Relaxed structures from a DFT study of these cases:
- Sb on Si's site with added H near the interface of nitrided SiO2 on the polar faces of 4H-SiC
- Sb on Si's site near the interface of nitrided SiO2 on the polar faces of 4H-SiC

They can include metastable forms and reference structures, such as a clean host or a free molecule. Learned potentials proposed many of the starting structures, and made any amorphous part.

A periodic cell (C83H4N13O62SbSi121), relaxed in r2SCAN:
284
Lattice="11.0972 0 0 -0.4268 11.089 0 -0.4669 -0.38 26.8402" pbc="T T T"
C 7.981 0.697 0.538
C 2.02 2.053 0.712
C 3.28 7.282 0.69
C 0.202 7.942 0.682
C 10.124 2.934 0.793
C 6.335 6.51 0.75
N 4.998 1.372 0.919
C 1.21 5.051 0.862
N 8.369 8.78 0.883
N 5.399 9.56 0.862
N 2.442 10.243 0.939
N 10.537 10.964 0.895
N 7.088 3.603 0.966
N 4.187 4.278 0.97
N 9.245 5.817 1.001
Si 7.098 10.002 1.247
Si 9.723 1.13 1.304
Si 6.675 1.897 1.343
Si 5.021 7.846 1.274
Si 1.987 8.544 1.329
Si 10.04 9.282 1.292
Si 1.57 0.318 1.357
Si 3.75 2.582 1.358
Si 0.757 3.326 1.423
Si 8.771 4.13 1.425
Si 5.836 4.772 1.431
Si 2.938 5.509 1.423
Si 8.044 7.069 1.399
Si 4.132 10.752 1.356
Si -0.164 6.243 1.461
C 1.57 0.372 3.247
C 9.677 1.128 3.21
C 6.703 1.851 3.235
C 4.986 7.765 3.192
C 1.985 8.49 3.227
C 10.12 9.232 3.208
C 7.123 10.022 3.178
C 4.134 10.727 3.244
C 3.704 2.585 3.255
C 0.738 3.327 3.291
C 8.824 4.082 3.293
C 5.849 4.823 3.297
C 2.875 5.557 3.291
C -0.126 6.28 3.313
C 7.975 7.049 3.274
Si 8.831 10.481 3.839
Si 6.27 0.134 3.868
Si 3.279 0.863 3.887
Si 0.293 1.598 3.883
Si 8.399 2.348 3.882
Si 5.418 3.084 3.89
Si 2.445 3.823 3.91
Si 10.539 4.555 3.919
Si 7.55 5.321 3.917
Si 4.574 6.055 3.902
Si 1.583 6.778 3.905
Si 9.685 7.529 3.901
Si 6.693 8.288 3.85
Si 3.704 8.999 3.856
Si 0.715 9.734 3.871
C 8.829 10.474 5.747
C 6.27 0.131 5.768
C 3.281 0.867 5.784
C 0.292 1.602 5.779
C 8.402 2.346 5.776
C 5.42 3.089 5.778
C 2.437 3.827 5.795
C 10.54 4.563 5.8
C 7.551 5.315 5.799
C 4.569 6.053 5.793
C 1.579 6.781 5.796
C 9.684 7.525 5.79
C 6.688 8.27 5.758
C 3.705 8.996 5.764
C 0.72 9.733 5.772
Si 1.575 0.369 6.402
Si 9.678 1.108 6.387
Si 6.694 1.857 6.399
Si 3.718 2.596 6.404
Si 0.725 3.332 6.406
Si 8.827 4.076 6.408
Si 5.845 4.816 6.415
Si 2.863 5.553 6.421
Si -0.132 6.293 6.417
Si 7.973 7.039 6.411
Si 4.988 7.774 6.407
Si 2 8.505 6.41
Si 10.109 9.247 6.398
Si 7.12 9.986 6.387
Si 4.137 10.723 6.398
C 1.578 0.37 8.304
C 9.671 1.105 8.269
C 6.686 1.864 8.284
C 3.722 2.602 8.285
C 0.722 3.336 8.287
C 8.826 4.08 8.285
C 5.846 4.815 8.305
C 2.861 5.551 8.308
C -0.134 6.295 8.302
C 7.977 7.034 8.306
C 4.986 7.767 8.298
C 1.997 8.503 8.304
C 10.11 9.246 8.29
C 7.116 9.976 8.276
C 4.137 10.722 8.293
Si -0.142 -0.119 8.899
Si 7.947 0.616 8.893
Si 4.983 1.363 8.928
Si 2.019 2.108 8.885
Si 10.097 2.838 8.888
Si 7.129 3.586 8.935
Si 4.145 4.325 8.946
Si 1.149 5.071 8.933
Si 9.262 5.796 8.941
Si 6.268 6.54 8.94
Si 3.281 7.274 8.945
Si 0.288 8.014 8.947
Si 8.402 8.76 8.929
Si 5.412 9.484 8.931
Si 2.436 10.219 8.93
C 2.061 2.22 10.749
C 10.848 -0.142 10.79
C 7.901 0.609 10.762
C 4.968 1.365 10.826
C 10.089 2.821 10.751
C 7.144 3.59 10.835
C 4.168 4.341 10.85
C 1.147 5.081 10.82
C 9.271 5.794 10.845
C 6.276 6.542 10.836
C 3.28 7.262 10.842
C 8.398 8.757 10.827
C 5.412 9.466 10.83
C 2.499 10.147 10.826
C 0.279 8.018 10.858
Si 9.58 1.116 11.355
Si 6.674 1.868 11.436
Si 0.694 3.336 11.356
Si 7.984 7.034 11.447
Si 7.1 9.978 11.442
Si 3.741 2.639 11.485
Si 8.873 4.059 11.472
Si 5.879 4.825 11.482
Si 2.861 5.551 11.482
Si -0.125 6.282 11.512
Si 4.982 7.743 11.49
Si 1.992 8.46 11.498
Si 10.087 9.24 11.484
Si 4.173 10.715 11.47
Sb 1.56 0.433 11.678
C 0.754 3.253 13.119
C 9.478 1.044 13.167
C 6.673 1.883 13.304
C 8.011 7.053 13.311
C 7.074 9.963 13.329
C 3.721 2.63 13.386
C 8.939 4.049 13.405
C 5.928 4.836 13.391
C 2.882 5.562 13.37
C 4.971 7.726 13.412
C 1.971 8.497 13.384
C 10.126 9.317 13.394
C 4.154 10.718 13.363
H 10.491 1.273 13.501
C -0.111 6.28 13.455
C 1.639 0.424 13.793
Si 8.396 2.343 13.916
Si 2.325 3.846 13.909
Si 7.681 5.325 13.944
Si 3.689 8.99 13.941
Si 8.746 10.49 13.92
Si 6.267 0.154 13.954
Si 5.448 3.134 13.996
Si -0.303 4.437 13.985
Si 4.577 5.978 14.04
Si 9.689 7.589 13.976
Si 6.689 8.243 13.973
Si 3.387 0.906 14.079
Si 1.596 6.739 14.089
Si 0.726 9.744 14.161
Si 0.528 2.123 14.838
C 1.244 3.798 15.41
H 6.702 8.244 15.454
O 8.389 2.168 15.551
O 7.932 5.471 15.562
O 3.49 8.953 15.565
O 8.56 10.701 15.557
N 6.335 0.398 15.699
O 3.709 0.993 15.691
O 4.56 5.681 15.681
N 9.506 7.784 15.687
N 5.431 3.118 15.759
N 1.649 6.803 15.869
N 0.746 9.409 15.884
Si 7.963 0.73 16.189
Si 5.134 1.485 16.325
Si 2.152 8.426 16.324
Si 8.976 6.333 16.449
H 1.421 3.985 16.47
Si 5.025 4.506 16.728
O 10.339 5.447 16.709
Si -0.619 8.762 16.739
Si 0.619 6.234 17.171
O 6.121 5.191 17.719
O 0.036 7.657 17.745
O 7.959 0.844 17.771
O 3.929 3.93 17.823
O 8.221 6.795 17.772
O 2.633 8.385 17.844
O 4.991 1.548 17.943
O 9.753 9.672 17.863
Si 6.871 6.361 18.535
O 1.163 5.635 18.606
O 5.948 7.683 18.7
O 0.293 0.647 18.832
Si 4.025 2.596 18.755
O 2.553 1.962 18.943
Si 10.017 10.475 19.235
Si 7.637 0.39 19.278
O 6.043 10.345 19.334
Si 2.484 8.838 19.373
O 2.076 10.401 19.358
Si 1.742 0.729 19.557
O 9.017 -0.221 19.819
Si 5.543 8.845 19.755
O 7.432 5.812 19.942
Si 0.685 6.364 20.018
O 3.956 8.788 20.029
O 7.41 1.745 20.128
O 10.142 6.214 20.116
O 1.442 7.821 20.101
O 4.618 2.835 20.231
O -0.368 9.807 20.571
Si 8.805 5.523 20.752
O 8.928 3.895 20.867
O 6.249 8.444 21.147
O 1.448 0.857 21.162
Si 7.919 2.711 21.338
O 1.189 5.637 21.385
Si 5.128 2.621 21.744
Si 0.225 10.679 21.827
O 6.55 3.383 21.911
O 5.433 1.072 22.143
O 8.571 6.143 22.218
O 7.611 10.416 22.171
O 8.649 1.834 22.493
Si 6.614 9.202 22.509
O 10.543 0.065 22.77
O 3.989 3.115 22.764
O 1.269 9.903 22.797
Si 8.984 0.33 23
Si 1.291 5.775 22.987
O 5.31 9.808 23.241
O 2.345 6.916 23.436
Si 5.281 0.237 23.522
O 1.829 4.369 23.549
Si 7.725 6.604 23.492
O 7.33 8.158 23.469
O 6.391 5.699 23.66
O -0.1 6.123 23.725
O 3.722 0.224 23.87
Si 3.182 3.659 24.041
Si 2.04 10.354 24.156
O 8.637 0.016 24.57
O 4.586 7.313 24.694
O 6.144 0.865 24.763
O 4.194 4.678 24.787
Si 5.294 5.858 24.825
O 8.631 6.519 24.808
Si 2.987 7.518 24.783
O 2.574 9.054 24.929
O 1.507 0.125 25.124
O 2.644 2.531 25.071
Si 10.125 6.045 25.086
O -0.059 2.149 25.203
O 8.264 2.37 25.344
Si 7.602 0.864 25.503
O 9.987 4.462 25.456
Si 1.419 1.646 25.676
Si 9.731 2.906 25.814
O 2.518 6.696 26.113
O -0.292 7.14 26.113
O 6.132 5.859 26.202
H 0.788 4.676 26.612

A periodic cell (C83H4N13O62SbSi121), relaxed in r2SCAN:
284
Lattice="11.0972 0 0 -0.4268 11.089 0 -0.4669 -0.38 26.8402" pbc="T T T"
C 7.982 0.697 0.542
C 2.017 2.055 0.715
C 3.276 7.284 0.691
C 0.199 7.944 0.683
C 10.122 2.935 0.795
C 6.333 6.512 0.752
N 4.995 1.375 0.921
C 1.206 5.053 0.864
N 8.366 8.782 0.885
N 5.396 9.563 0.864
N 2.438 10.246 0.941
N 10.534 10.967 0.898
N 7.085 3.605 0.968
N 4.183 4.28 0.972
N 9.241 5.82 1.003
Si 7.095 10.004 1.25
Si 9.721 1.132 1.308
Si 6.672 1.899 1.344
Si 5.017 7.849 1.274
Si 1.983 8.547 1.329
Si 10.037 9.284 1.294
Si 1.566 0.321 1.36
Si 3.747 2.585 1.361
Si 0.754 3.327 1.426
Si 8.768 4.132 1.427
Si 5.832 4.774 1.432
Si 2.934 5.511 1.425
Si 8.04 7.072 1.401
Si 4.128 10.755 1.357
Si -0.168 6.245 1.463
C 9.673 1.131 3.213
C 6.698 1.854 3.237
C 4.981 7.768 3.192
C 1.979 8.494 3.228
C 10.115 9.236 3.211
C 7.118 10.025 3.18
C 4.129 10.731 3.245
C 1.565 0.376 3.251
C 3.699 2.588 3.257
C 0.733 3.33 3.294
C 8.82 4.085 3.295
C 5.844 4.826 3.299
C 2.869 5.56 3.293
C -0.131 6.283 3.314
C 7.97 7.053 3.276
Si 8.826 10.485 3.842
Si 6.265 0.137 3.868
Si 3.273 0.867 3.89
Si 0.288 1.602 3.888
Si 8.395 2.351 3.884
Si 5.412 3.087 3.893
Si 2.44 3.826 3.913
Si 10.535 4.558 3.922
Si 7.546 5.324 3.918
Si 4.569 6.059 3.902
Si 1.578 6.782 3.906
Si 9.68 7.533 3.903
Si 6.687 8.293 3.851
Si 3.698 9.002 3.856
Si 0.71 9.738 3.873
C 6.262 0.135 5.768
C 3.274 0.872 5.788
C 0.287 1.607 5.784
C 8.396 2.351 5.778
C 5.412 3.092 5.781
C 2.43 3.832 5.798
C 10.534 4.567 5.803
C 7.545 5.318 5.801
C 4.561 6.059 5.792
C 1.573 6.787 5.797
C 9.678 7.531 5.791
C 6.681 8.277 5.758
C 3.697 9 5.764
C 0.714 9.74 5.776
C 8.823 10.481 5.751
Si 1.568 0.375 6.41
Si 9.672 1.115 6.393
Si 6.687 1.859 6.399
Si 3.709 2.599 6.41
Si 0.719 3.338 6.412
Si 8.822 4.079 6.41
Si 5.836 4.822 6.412
Si 2.855 5.559 6.422
Si -0.138 6.298 6.417
Si 7.965 7.046 6.409
Si 4.98 7.78 6.407
Si 1.994 8.51 6.411
Si 10.102 9.254 6.4
Si 7.113 9.993 6.389
Si 4.13 10.725 6.398
C 1.57 0.378 8.314
C 9.667 1.117 8.278
C 6.679 1.864 8.281
C 3.709 2.605 8.293
C 0.717 3.344 8.294
C 8.819 4.082 8.29
C 5.833 4.822 8.297
C 2.851 5.557 8.309
C -0.142 6.302 8.302
C 7.966 7.043 8.3
C 4.977 7.775 8.298
C 1.99 8.509 8.306
C 10.101 9.254 8.291
C 7.11 9.988 8.28
C 4.128 10.724 8.292
Si -0.151 -0.111 8.907
Si 7.948 0.626 8.903
Si 4.976 1.363 8.924
Si 2.005 2.116 8.907
Si 10.1 2.847 8.904
Si 7.111 3.589 8.919
Si 4.134 4.33 8.945
Si 1.141 5.077 8.939
Si 9.251 5.807 8.93
Si 6.257 6.546 8.934
Si 3.274 7.279 8.947
Si 0.279 8.023 8.944
Si 8.393 8.768 8.927
Si 5.406 9.492 8.933
Si 2.428 10.224 8.935
C 10.835 -0.132 10.796
C 7.911 0.626 10.779
C 4.962 1.36 10.814
C 2.041 2.227 10.782
C 10.098 2.842 10.778
C 7.112 3.592 10.808
C 4.152 4.343 10.847
C 1.137 5.095 10.829
C 9.252 5.808 10.828
C 6.262 6.546 10.829
C 3.274 7.265 10.844
C 8.387 8.767 10.823
C 5.409 9.475 10.832
C 2.489 10.151 10.829
C 0.267 8.032 10.854
Si 9.592 1.137 11.388
Si 6.662 1.871 11.428
Si 0.702 3.364 11.427
Si 8.828 4.069 11.414
Si 7.966 7.047 11.436
Si 7.097 9.991 11.446
Si 3.739 2.631 11.475
Si 5.859 4.83 11.472
Si 2.854 5.555 11.491
Si -0.144 6.3 11.49
Si 4.975 7.752 11.489
Si 1.983 8.461 11.5
Si 10.072 9.251 11.485
Si 4.161 10.717 11.473
Sb 1.544 0.423 11.696
C 9.535 1.095 13.218
C 0.787 3.392 13.215
C 6.667 1.883 13.295
C 8.84 4.063 13.312
C 7.984 7.07 13.301
C 7.081 9.99 13.332
C 3.73 2.605 13.352
C 5.899 4.84 13.383
C 2.887 5.566 13.385
C -0.159 6.307 13.443
C 4.969 7.74 13.409
C 1.957 8.466 13.383
C 10.107 9.325 13.393
C 4.138 10.719 13.363
H 10.551 1.31 13.566
C 1.62 0.37 13.774
Si 10.586 4.498 13.814
Si 8.376 2.354 13.909
Si 7.633 5.348 13.918
Si 3.673 8.989 13.935
Si 8.757 10.523 13.93
Si 6.251 0.158 13.95
Si 5.436 3.127 13.985
Si 2.425 3.842 13.955
Si 4.575 5.997 14.049
Si 9.655 7.614 13.969
Si 6.68 8.269 13.97
Si 3.341 0.899 14.086
Si 1.581 6.72 14.085
Si 0.719 9.729 14.151
Si 0.454 2.641 15.06
O 8.354 2.195 15.545
O 7.947 5.451 15.529
H 6.699 8.261 15.451
C 1.811 3.648 15.636
O 3.483 8.938 15.559
O 8.57 10.735 15.568
N 6.328 0.399 15.694
O 3.702 0.976 15.691
N 5.415 3.115 15.75
O 4.585 5.694 15.691
N 9.498 7.768 15.682
N 1.651 6.775 15.86
N 0.739 9.38 15.877
Si 7.949 0.75 16.187
Si 5.12 1.479 16.317
Si 2.146 8.404 16.314
Si 8.995 6.299 16.429
H 2.218 3.722 16.632
Si 5.045 4.505 16.727
O 10.359 5.406 16.667
Si -0.615 8.728 16.738
Si 0.63 6.186 17.157
O 6.162 5.183 17.699
O 0.033 7.608 17.733
O 7.957 0.866 17.768
O 8.263 6.75 17.768
O 2.627 8.366 17.834
O 5 1.538 17.938
O 3.989 3.941 17.872
O 9.765 9.64 17.866
Si 6.903 6.349 18.527
O 1.17 5.603 18.601
O 5.992 7.681 18.683
O 0.32 0.623 18.81
Si 4.053 2.584 18.77
O 2.574 1.955 18.942
Si 10.033 10.461 19.226
Si 7.649 0.391 19.273
O 6.06 10.339 19.325
Si 2.498 8.821 19.362
O 2.101 10.388 19.363
Si 1.763 0.716 19.548
Si 5.566 8.835 19.739
O 9.036 -0.215 19.802
O 7.443 5.806 19.944
Si 0.695 6.348 20.009
O 3.978 8.761 20.001
O 7.418 1.736 20.137
O 10.153 6.202 20.114
O 1.454 7.805 20.09
O 4.636 2.805 20.249
O -0.358 9.798 20.567
Si 8.817 5.513 20.752
O 8.939 3.885 20.866
O 6.261 8.441 21.139
O 1.453 0.851 21.151
Si 7.931 2.703 21.344
O 1.198 5.629 21.383
Si 5.145 2.608 21.763
Si 0.233 10.674 21.822
O 6.565 3.375 21.924
O 5.451 1.06 22.158
O 8.581 6.128 22.22
O 7.621 10.415 22.166
O 8.665 1.83 22.499
Si 6.626 9.198 22.502
O 10.552 0.056 22.767
O 4.003 3.104 22.778
O 1.278 9.902 22.794
Si 8.993 0.324 23.001
Si 1.298 5.767 22.985
O 5.323 9.795 23.243
O 2.35 6.91 23.435
Si 5.29 0.221 23.532
O 1.838 4.362 23.545
Si 7.732 6.599 23.489
O 7.348 8.154 23.458
O 6.393 5.702 23.661
O -0.092 6.115 23.727
O 3.731 0.212 23.879
Si 3.189 3.655 24.047
Si 2.042 10.35 24.157
O 8.643 0.01 24.571
O 4.585 7.315 24.699
O 6.149 0.85 24.776
O 4.198 4.68 24.791
Si 5.296 5.86 24.827
O 8.635 6.515 24.807
Si 2.986 7.513 24.785
O 2.564 9.046 24.933
O 1.509 0.126 25.122
O 2.647 2.53 25.077
Si 10.129 6.042 25.087
O -0.058 2.148 25.205
O 8.266 2.364 25.345
Si 7.609 0.857 25.507
O 9.988 4.46 25.459
Si 1.42 1.645 25.678
Si 9.732 2.904 25.816
O 2.516 6.691 26.114
O -0.293 7.14 26.113
O 6.134 5.862 26.204
H 0.784 4.677 26.614

A periodic cell (C83H4N13O62SbSi121), relaxed in r2SCAN:
284
Lattice="11.0972 0 0 -0.4268 11.089 0 -0.4669 -0.38 26.8402" pbc="T T T"
C 7.982 0.709 0.541
C 2.022 2.066 0.714
C 3.283 7.295 0.694
C 0.205 7.956 0.686
C 10.126 2.947 0.794
C 6.338 6.524 0.754
N 5.001 1.385 0.919
C 1.212 5.065 0.861
N 8.372 8.794 0.884
N 5.402 9.573 0.863
N 2.446 10.257 0.94
N 10.54 10.978 0.895
N 7.09 3.616 0.965
N 4.189 4.291 0.97
N 9.247 5.833 1.002
Si 7.1 10.014 1.25
Si 9.726 1.143 1.305
Si 6.676 1.91 1.345
Si 5.024 7.86 1.278
Si 1.99 8.558 1.331
Si 10.043 9.296 1.293
Si 1.573 0.331 1.359
Si 3.753 2.595 1.359
Si 0.76 3.339 1.423
Si 8.772 4.144 1.425
Si 5.838 4.785 1.432
Si 2.941 5.522 1.424
Si 8.046 7.084 1.401
Si 4.135 10.765 1.358
Si -0.161 6.257 1.462
C 1.575 0.385 3.248
C 9.68 1.141 3.209
C 6.706 1.864 3.235
C 4.991 7.78 3.195
C 1.99 8.504 3.228
C 10.123 9.246 3.207
C 7.126 10.035 3.179
C 4.139 10.741 3.246
C 3.709 2.598 3.256
C 0.742 3.341 3.289
C 8.826 4.097 3.292
C 5.852 4.836 3.298
C 2.879 5.57 3.291
C -0.123 6.294 3.312
C 7.976 7.065 3.275
Si 8.834 10.494 3.84
Si 6.276 0.148 3.87
Si 3.284 0.876 3.888
Si 0.297 1.611 3.881
Si 8.402 2.362 3.88
Si 5.424 3.097 3.893
Si 2.45 3.836 3.909
Si 10.542 4.568 3.916
Si 7.553 5.337 3.918
Si 4.58 6.07 3.903
Si 1.588 6.792 3.903
Si 9.686 7.544 3.9
Si 6.696 8.305 3.857
Si 3.708 9.012 3.859
Si 0.719 9.746 3.871
C 8.833 10.487 5.746
C 6.279 0.146 5.77
C 3.288 0.88 5.784
C 0.297 1.614 5.774
C 8.405 2.363 5.772
C 5.431 3.102 5.781
C 2.444 3.841 5.793
C 10.542 4.576 5.793
C 7.553 5.333 5.799
C 4.576 6.071 5.792
C 1.584 6.794 5.792
C 9.684 7.541 5.785
C 6.692 8.29 5.768
C 3.71 9.01 5.767
C 0.725 9.743 5.771
Si 1.579 0.377 6.397
Si 9.679 1.123 6.377
Si 6.703 1.869 6.408
Si 3.728 2.609 6.4
Si 0.729 3.346 6.398
Si 8.828 4.093 6.401
Si 5.849 4.832 6.418
Si 2.872 5.569 6.415
Si -0.132 6.308 6.404
Si 7.975 7.058 6.416
Si 4.992 7.791 6.417
Si 2.006 8.514 6.411
Si 10.113 9.261 6.4
Si 7.128 10.006 6.402
Si 4.148 10.737 6.396
C 1.582 0.372 8.295
C 9.673 1.123 8.25
C 6.7 1.873 8.301
C 3.737 2.615 8.277
C 0.727 3.35 8.277
C 8.822 4.098 8.277
C 5.846 4.831 8.309
C 2.874 5.568 8.297
C -0.138 6.313 8.28
C 7.978 7.053 8.31
C 4.99 7.785 8.313
C 2.005 8.509 8.306
C 10.113 9.26 8.289
C 7.129 10.002 8.3
C 4.155 10.736 8.287
Si -0.154 -0.1 8.89
Si 7.975 0.64 8.93
Si 4.993 1.374 8.933
Si 2.035 2.11 8.859
Si 10.088 2.848 8.862
Si 7.126 3.602 8.935
Si 4.144 4.337 8.949
Si 1.158 5.106 8.893
Si 9.263 5.814 8.932
Si 6.271 6.555 8.948
Si 0.288 8.025 8.944
Si 8.412 8.777 8.95
Si 5.427 9.501 8.947
Si 2.459 10.225 8.911
Si 3.286 7.284 8.966
C 2.074 2.209 10.706
C 10.079 2.85 10.718
C 10.812 -0.101 10.764
C 7.951 0.649 10.834
C 4.98 1.375 10.839
C 7.132 3.606 10.833
C 1.156 5.128 10.762
C 9.264 5.809 10.838
C 6.275 6.554 10.846
C 0.272 8.002 10.84
C 8.421 8.778 10.846
C 2.567 10.145 10.79
C 4.159 4.347 10.864
C 3.277 7.27 10.875
C 5.443 9.483 10.854
Si 0.715 3.377 11.172
Si 9.647 1.173 11.44
Si 8.855 4.078 11.443
Si 7.987 7.057 11.449
Si 6.682 1.887 11.451
Si 3.723 2.635 11.477
Si 5.868 4.838 11.486
Si 2.845 5.55 11.5
Si -0.131 6.29 11.492
Si 4.982 7.755 11.503
Si 1.961 8.494 11.527
Si 10.139 9.272 11.52
Si 7.135 9.999 11.466
Si 4.193 10.722 11.476
Sb 1.569 0.348 11.606
H 0.715 9.742 12.221
C 0.727 3.314 12.902
C 9.717 1.175 13.348
C 6.675 1.891 13.324
C 7.988 7.055 13.319
C 3.681 2.611 13.4
C 8.894 4.058 13.364
C 5.899 4.836 13.403
C 2.824 5.496 13.441
C 4.971 7.725 13.431
C 1.991 8.444 13.431
C 10.06 9.3 13.447
C 7.1 10.017 13.359
C 4.122 10.716 13.384
C -0.133 6.263 13.454
C 1.577 0.462 13.786
Si 8.399 2.368 13.939
Si 2.205 3.745 13.912
Si -0.385 4.405 13.91
Si 7.653 5.333 13.943
Si 6.253 0.167 13.971
Si 0.321 1.881 14.002
Si 5.423 3.138 14.01
Si 9.655 7.577 13.995
Si 6.697 8.267 13.988
Si 3.686 8.971 13.972
Si 8.79 10.553 13.975
Si 3.356 0.907 14.107
Si 4.55 5.967 14.067
Si 1.57 6.715 14.117
Si 0.701 9.701 14.101
C 0.706 3.363 15.231
H 6.71 8.264 15.469
O 8.4 2.207 15.581
O 7.944 5.44 15.561
O 3.493 8.94 15.598
O 8.568 10.752 15.612
N 6.326 0.423 15.716
O 3.688 0.991 15.716
O 4.554 5.691 15.711
N 9.501 7.749 15.71
N 5.403 3.124 15.773
N 1.632 6.761 15.897
N 0.734 9.384 15.865
Si 7.945 0.77 16.219
Si 5.113 1.493 16.344
H 0.687 3.363 16.319
Si 2.136 8.409 16.327
Si 8.981 6.297 16.465
O 10.348 5.419 16.743
Si -0.622 8.745 16.74
Si 5.011 4.51 16.75
Si 0.607 6.23 17.212
O 6.112 5.178 17.746
O 7.934 0.893 17.797
O 3.905 3.936 17.834
O 8.223 6.754 17.787
O 0.023 7.653 17.77
O 2.603 8.371 17.854
O 9.749 9.667 17.86
O 4.975 1.558 17.961
O 1.161 5.63 18.639
Si 6.868 6.352 18.555
O 5.957 7.685 18.703
O 0.291 0.639 18.826
Si 4.009 2.607 18.773
O 2.541 1.965 18.961
Si 10.012 10.468 19.233
Si 7.627 0.399 19.297
O 6.037 10.349 19.336
Si 2.475 8.834 19.381
O 2.074 10.4 19.367
Si 1.735 0.724 19.565
O 9.012 -0.221 19.812
Si 5.542 8.846 19.756
O 7.422 5.817 19.969
Si 0.681 6.366 20.046
O 3.954 8.782 20.022
O 10.138 6.218 20.136
O 1.439 7.822 20.125
O 7.402 1.743 20.16
O 4.612 2.853 20.243
O -0.377 9.805 20.572
Si 8.8 5.527 20.771
O 8.922 3.899 20.882
O 1.431 0.856 21.167
O 6.243 8.451 21.151
Si 7.914 2.717 21.362
O 1.186 5.633 21.406
Si 5.121 2.634 21.758
Si 0.214 10.674 21.832
O 6.545 3.392 21.93
O 5.422 1.084 22.151
O 8.574 6.147 22.237
O 7.598 10.433 22.17
O 8.652 1.843 22.513
Si 6.607 9.213 22.512
O 10.532 0.056 22.775
O 3.979 3.132 22.771
O 1.263 9.905 22.801
Si 8.976 0.334 23.009
Si 1.287 5.783 23.007
O 5.303 9.817 23.244
O 2.343 6.926 23.443
Si 5.274 0.245 23.529
Si 7.724 6.619 23.504
O 7.332 8.173 23.47
O 1.822 4.38 23.578
O 6.39 5.714 23.666
O -0.106 6.139 23.735
O 3.715 0.231 23.875
Si 3.18 3.67 24.056
Si 2.033 10.362 24.16
O 8.629 0.015 24.576
O 4.585 7.327 24.695
O 6.141 0.873 24.768
O 4.196 4.689 24.795
Si 5.292 5.871 24.831
O 8.627 6.539 24.823
Si 2.987 7.529 24.789
O 2.568 9.063 24.935
O 1.499 0.135 25.125
O 2.649 2.535 25.079
Si 10.12 6.058 25.096
O -0.057 2.164 25.204
O 8.265 2.374 25.345
Si 7.599 0.871 25.509
O 9.979 4.474 25.457
Si 1.418 1.656 25.68
Si 9.731 2.916 25.816
O 2.522 6.705 26.117
O -0.289 7.153 26.117
O 6.133 5.876 26.205
H 0.79 4.691 26.611
